crystal  symmetry  system  theory  remark  surface energy [J/m²]
Sr2TiSnO6  I4/m  (100) surface, 5.6 Å film  PET-OMat-S+D3(BJ) (machine-learned potential)  -  1.13
Ti3NbN4  R-3m  (11-20) surface, 4.5 Å film  PET-OMat-S (machine-learned potential)  -  2.53
Cu3Ti-type Cu3Sn(100) surface  -  film 8.5 angstroms in thickness  DFT (r2SCAN)  -  0.98
MgGeO3  C2/m  (100) surface, 18.5 Å film  MACE-MPA-0+D3(BJ) (machine-learned potential)  -  0.59
ordered Ga0.4Al0.6P0.2As0.8(100) surface  I-4m2  film 4.0 angstroms in thickness  DFT-PBEsol  -  0.65
SnF2(001) surface  P41212  film 15.0 angstroms in thickness  DFT-PBE  -  0.23
L10 PdPt(110) surface  P4/mmm  film 13.6 angstroms in thickness  EAM (force field)  -  2.01
Sc2V(11-20) surface  P-6m2  film 4.7 angstroms in thickness  DFT-PBEsol  -  1.49
Na2TeO3(100) surface  Pma2  film 10.6 angstroms in thickness  DFT-PBE  -  0.33
Co3Ag(100) surface  Pmmn  film 8.2 angstroms in thickness  EAM (force field)  -  1.51
ordered W0.6Mo0.4(100) surface  C2/m  film 19.5 angstroms in thickness  DFT-PBEsol  doubtful: it includes the strain energy of another functional's geometry  3.68
CuAsN2  I-42d  (110) surface, 8.0 Å film  MACE-MPA-0 (machine-learned potential)  -  0.43
Ge3C(11-20) surface  P3m1  film 5.4 angstroms in thickness  DFT (LDA)  -  0.62
PdNiSi2(100) surface  Pmn21  film 8.5 angstroms in thickness  DFT-PBEsol  -  1.81
RuAuGe2(100) surface  Pmn21  film 3.7 angstroms in thickness  PET-OMat-S (machine-learned potential)  -  0.81
ordered Zr0.5Ti0.5Si(100) surface  Pmn21  film 5.5 angstroms in thickness  r2SCAN+SOC  doubtful: it includes the strain energy of another functional's geometry  1.89
HfWN2  P-6m2  (11-20) surface, 7.4 Å film  DFT-PBE  -  1.70
rock-salt NiO(001) surface  -  film 12.3 angstroms in thickness  PET-OMAD-S (machine-learned potential)  -  0.47
W3Ge2Si4(100) surface  Fmm2  film 9.2 angstroms in thickness  DFT (r2SCAN)  doubtful: it includes the strain energy of another functional's geometry  2.18
VCrPt4(100) surface  C2/m  film 16.8 angstroms in thickness  DFT-PBE  not the ground state  1.99
YSn3(111) surface  Pm-3m  film 8.0 angstroms in thickness  DFT (r2SCAN)  doubtful: it includes the strain energy of another functional's geometry  0.35
ZrGeSi  C2/c  (001) surface, 11.3 Å film  DFT-PBEsol  -  1.77
orthorhombic CaCl2  Pnnm  (010) surface, 12.8 Å film  DFT (r2SCAN)  -  0.32
B2 W0.5Mo0.5(110) surface  -  film 4.4 angstroms in thickness  EAM (force field)  -  2.37